{"formula": "cubic perovskite BaSiO3", "sg": "Pm-3m", "xc": "AFQMC", "cohesive energy [eV/atom]": 5.764}
{"formula": "In6N2AsPSb2", "sg": "Cm", "xc": "LDA", "density of states within about 0.4 eV of the Fermi level [states/eV per atom]": 0.186}
{"formula": "PtNiSi4", "sg": "R-3m", "xc": "PET-OMAD-S (machine-learned potential)", "shear modulus (Hill average) [GPa]": 25.60, "Young's modulus (Hill average) [GPa]": 72.61, "elastic constant C11 [GPa]": 180.3, "elastic constant C12 [GPa]": 126.4, "elastic constant C13 [GPa]": 133.8, "elastic constant C33 [GPa]": 181.2}
{"formula": "orthorhombic Ca3In2Al", "sg": "Cmmm", "case": "on the lattice of Ca3In2Sn", "xc": "LDA", "density of states within about 0.2 eV of the Fermi level [states/eV per atom]": 0.484}